Simulation summary

crystal & space group & case & functional & remark & result \\
\hline
clean Si$_{0.75}$Ge$_{0.25}$(001)-(2×1) at the in-plane lattice constant of Si (−1.0% strain) & - & reaction AsH3(g) → AsH2* + H* (dissociative adsorption) at the two atoms of one dimer (bare Ge and bare Ge), cell cross-section 2.36 nm² parallel to the surface & r2SCAN+rVV10 & one random arrangement of the alloy & length of the newly formed As-Ge bond in the product 2.44 Å; length of the newly formed H-Ge bond in the product 1.53 Å \\
wurtzite GaN with Hf on 12.5% of the cation sites and compensating vacancies on 4.17% of the cation sites & - & stress-free, one quasi-random Ga40Hf6N48 cell & HSE06 & not checked against measurements & electromechanical coupling coefficient k_t² 4.7 % \\
a 3-atom Ni cluster on bare β-Si3N4(0001) & - & unreacted with the surface & r2SCAN+rVV10 & this method missed its lab check; its magnetic state differs between methods; the surface is metastable, as it has a lower form & energy of the heaped or upright form less the flat-lying form 3.58 eV \\
gas-phase dissociative ionization e⁻ + InH2(SiMe3) → InH(SiMe3)⁺ + H + 2 e⁻ & - & - & r2SCAN-D4//ωB97X-D3(BJ) & not checked against measurements & 0 K thermochemical threshold energy 8.61 eV \\
Mo & Im-3m & solute Ag on the (110) surface, unreconstructed, with the step along [1-11], on the vicinal (5 4 -1) surface with terraces 11.5 Å wide, one Ag per 8.1 Å of step & r2SCAN+rVV10 on rescaled PBEsol geometries & not checked against measurements & E$_{terrace}$ − E$_{step}$ (total energies at the most stable site of each kind, positive if the step is preferred) 0.44 eV; step energy change Δβ per unit length (Ag moved from terrace to step) -53 meV/Å; log₁₀(θ$_{step}$/θ$_{terrace}$) for the most favorable step and terrace sites in the dilute Boltzmann limit at 25 °C 7.4; log₁₀(θ$_{step}$/θ$_{terrace}$) for the most favorable step and terrace sites in the dilute Boltzmann limit at 200 °C 4.6; log₁₀(θ$_{step}$/θ$_{terrace}$) for the most favorable step and terrace sites in the dilute Boltzmann limit at 400 °C 3.3 \\
fluorinated m-HfO$_{2}$($\bar{1}$11) with 18.3 F/nm² & - & ligand transfer F* + SOCl2 → Cl* + SOFCl, which hands Cl to a top Hf atom (originally bonded to 5 F and 3 O), simulation cell with a 1.31 nm² cross-section parallel to the surface & r2SCAN+rVV10 & other bonds change too; the starting site has a lower form; the surface is metastable, as it has a lower form & ZPE correction to the activation energy from the adsorbed state -0.03 eV; zero-point vibrational energy correction to the TS energy, with separated reactants as the zero of energy 0.01 eV; zero-point contribution to the reaction energy with reactants and products both at infinite separation 0.00 eV \\
tetragonal (P42/nmc) HfO2 with Al on 3.12% of the cation sites, Gd on 3.12% of the cation sites and compensating vacancies on 1.56% of the O sites & - & stress-free, one quasi-random Hf30AlGdO63 cell & r2SCAN+rVV10 & not checked against measurements; the tetragonal cell is distorted, and is tetragonal only on average & smallest of the three pseudocubic lattice parameters 5.064 Å; middle pseudocubic lattice parameter 5.071 Å; longest pseudocubic lattice parameter 5.185 Å \\
wurtzite MgO with 5 Be for Mg in 16 formula units & - & most stable arrangement identified, P1 cell fully relaxed at 0 GPa & r2SCAN+rVV10 & not checked against measurements; the wurtzite cell's phonons weren't tested & shortest lattice parameter 3.178 Å; second-longest lattice constant 3.261 Å; longest lattice parameter 4.353 Å; cell volume per formula unit 19.31 Å3; maximum displacement from an ideal lattice site 0.41 Å \\
TiN(111), with a full layer of F in the places of the next N & - & Mo(CO)6 adsorbed, 0.93 nm² cell & rev-vdW-DF2//r2SCAN+rVV10 & not checked against measurements & adsorption energy of the intact molecule, negative when bound -0.31 eV \\
amorphous InGaZnO$_{4}$ with a low mass density of 4.75 g cm⁻³ & - & In atom (bonded to 4 O; 2.54 Å from the defect) at interstitial H (charge +1; as a hydroxyl; nearest metals In at 2.5 Å, In at 2.5 Å, Zn at 2.6 Å, In at 2.7 Å and In at 2.7 Å) & LAK on r2SCAN geometries & such values missed their lab check, which had only other elements; a learned potential made the glass & ¹¹⁵In quadrupole coupling C_Q (eQV_zz/h) -263 MHz \\
InP & F$\bar{4}$3m, #216 & relaxed (111)[11$\bar{2}$] shear, constant hydrostatic P = 8 GPa, stress and strain measured from the pressurized state & r2SCAN & - & lowest phonon frequency at 24.5% shear strain (small-supercell wavevectors, translational modes excluded, negative if imaginary) 1.28 THz \\
atomic Si adsorbed on Si-terminated MnP-type RhSi(011) (axes b < a < c) & - & - & rev-vdW-DF2 & - & shortest Si(adsorbate)–Si(surface) bond length 2.47 Å; nearest-neighbour Si_ads–Rh_surf distance 2.50 Å \\